Relaxed structures from a DFT study of an ordered monolayer of the aminosilane C14H16F17NSi (O-H* + R-SiMe2(NMe2) → O-SiMe2R* + HNMe2, R = 1H,1H,2H,2H-perfluorodecyl) on Si(111), with one OH on each top Si atom

They can include metastable forms, forms that only their symmetry keeps from distorting, and reference structures, such as a clean host or a free molecule. Many lattices were held, and may come from another functional. Learned potentials proposed many of the starting structures, and made any amorphous part.

A slab (24 C, 34 F, 32 H, 7 O and 44 Si atoms), relaxed in rev-vdW-DF2 with the first 21 atoms held:
141
Lattice="-9.6092 9.9862 0 -5.7655 -3.3287 0 0 0 48" pbc="T T F"
H -3.844 -2.219 1
H -9.609 1.11 1
H -5.766 1.11 1
H -1.922 1.11 1
H -11.531 4.439 1
H -7.688 4.439 1
H -9.609 7.768 1
Si -3.844 -2.219 2.495
Si -9.609 1.11 2.495
Si -5.766 1.11 2.495
Si -1.922 1.11 2.495
Si -11.531 4.438 2.495
Si -7.687 4.438 2.495
Si -9.609 7.767 2.495
Si -7.687 0 3.28
Si -3.844 0 3.28
Si 0 0 3.28
Si -9.609 3.329 3.28
Si -5.766 3.329 3.28
Si -11.531 6.657 3.28
Si -7.687 6.657 3.28
Si -7.692 0.011 5.646
Si -3.818 -0.003 5.644
Si -0.012 -0.006 5.636
Si -9.598 3.312 5.625
Si -5.768 3.312 5.643
Si -11.534 6.681 5.629
Si -7.676 6.664 5.627
Si -5.758 -1.106 6.388
Si -3.842 2.214 6.447
Si -9.616 5.544 6.351
Si -5.761 5.538 6.405
Si -13.452 5.566 6.406
Si -7.693 2.224 6.488
Si -11.524 8.877 6.515
Si -5.745 -1.122 8.727
Si -9.617 5.521 8.678
Si -3.833 2.197 8.815
Si -5.76 5.533 8.755
Si -13.438 5.578 8.756
Si -7.705 2.22 8.883
Si -11.501 8.856 8.928
Si -11.53 4.436 9.495
Si -9.523 7.693 9.529
Si -3.871 -2.212 9.637
Si -9.648 1.079 9.626
Si -5.769 1.066 9.565
Si -1.876 1.131 9.597
Si -7.711 4.488 9.551
O -5.802 0.808 11.239
O -11.47 4.479 11.182
O -7.774 4.688 11.229
O -9.228 7.316 11.159
O -4.057 -2.219 11.283
O -9.774 0.979 11.271
O -1.753 1.224 11.281
H -8.366 5.424 11.509
H -7.035 -1.309 11.586
H -11.908 3.721 11.613
H -5.794 1.606 11.804
H -9.094 8.054 11.786
H -9.529 3.431 12.628
H -11.221 9.053 12.62
H -6.492 3.578 12.793
Si -9.881 1.021 12.926
H -13.114 5.246 12.89
H -10.834 7.31 12.885
Si -13.278 7.708 12.897
C -11.487 8.142 13.183
H -7.44 0.717 13.362
H -2.557 2.49 13.364
C -9.998 2.839 13.432
H -11.062 3.136 13.47
C -5.643 3.408 13.476
C -13.636 5.981 13.524
H -5.74 -1.006 13.569
H -5.435 2.328 13.585
H -8.95 9.084 13.558
H -4.27 -0.026 13.695
C -8.372 0.22 13.669
C -4.687 -1.03 13.887
F -8.605 5.35 14.051
H -11.313 8.34 14.255
H -5.953 3.756 14.476
H -13.246 5.844 14.545
H -8.421 0.243 14.769
H -8.292 2.847 14.808
C -9.341 3.184 14.773
C -9.344 4.679 15.02
F -10.631 5.18 14.956
C -4.607 -1.407 15.376
H -5.235 -2.293 15.569
H -9.866 2.711 15.621
H -3.584 -1.686 15.687
F -3.389 1.162 15.701
F -6.188 0.326 15.893
F -7.279 6.921 15.99
F -9.464 7.337 15.986
C -5.093 -0.371 16.376
C -8.75 5.087 16.4
F -7.561 4.424 16.578
C -8.472 6.617 16.592
F -5.082 2.827 16.672
C -4.038 0.687 16.815
F -13.887 5.967 17.268
F -9.623 4.669 17.367
F -5.491 -1.017 17.532
F -3.104 0.062 17.599
C -4.632 1.917 17.595
F -8.166 -0.626 17.881
F -9.506 1.587 17.869
C -8.399 7.065 18.093
F -12.146 4.99 18.241
C -13.499 5.143 18.291
F -5.685 1.515 18.358
C -3.599 2.632 18.53
F -9.67 7.107 18.59
F -7.673 6.147 18.794
C -4.019 4.091 18.928
F -12.502 7.658 18.915
F -5.36 4.128 19.167
F -8.102 3.33 19.395
F -9.372 9.682 19.53
C -13.879 5.836 19.645
F -3.456 1.887 19.665
F -10.258 3.345 19.957
C -12.884 6.984 20.04
F -7.747 0.86 20.186
C -9.038 1.301 20.202
C -9.021 2.864 20.287
F -4.797 -1.184 20.447
F -11.783 6.426 20.617
F -8.11 8.229 20.638
C -3.858 -1.95 21.038
F -9.661 0.8 21.309
F -2.855 -1.15 21.462
F -8.496 4.791 21.562
C -8.647 3.452 21.684
F -7.484 2.92 22.125
F -14.012 7.412 22.109
F -9.616 3.211 22.592
